Simulation summary

LDA run on Ti-doped monoclinic Hf0.5Zr0.5O2 (P21/c) with 6.25% of cation sites substituted, Hf15Zr15Ti2O64 SQS supercell, one configuration, matched to the polar phase's (111) plane at +2% biaxial strain, own lowest-energy orientation (remark: not checked against measurements) finished: mean static permittivity (at fixed strain) = 20.9, static permittivity normal to the film (at fixed strain, with its long axis at about 55° to the film's normal, its twofold axis at about 55° to the film's normal and the normal within its obtuse angle) = 21.6, mean optical permittivity = 5.45, lowest principal static permittivity (at fixed strain) = 17.0, middle principal static permittivity (at fixed strain) = 22.4, highest principal static permittivity (at fixed strain) = 23.4